{"formula": "two-dimensional α-type In2Se3 monolayer", "case": "at +2% biaxial strain, in a form with sixfold metals and the middle anion moved towards a lower metal, on the polar form's lattice", "xc": "GGA-PBEsol", "remark": "not checked against measurements", "energy relative to the polar form [meV per 5-atom cell]": 51.48}